Simulation summary

Crystal  Space group  Method  Result
La2GdB10O19  C2  r²SCAN  μ_Gd 6.89 Bohr magnetons
F3K2MnO4S  P2_1/c  r2SCAN+U  S–O nearest-neighbor distance 1.46 angstrom; Mn–F nearest-neighbor distance 1.82 angstrom; K–O nearest-neighbor distance 2.68 angstrom
CrHfZn4  F-43m  r²SCAN  μ_Hf -0.45 Bohr magnetons; μ_Cr 3.12 Bohr magnetons; μ_Zn -0.07 Bohr magnetons
AgCl6LiPt  P-31c  r²SCAN  non-SOC r2SCAN band gap 1.53 eV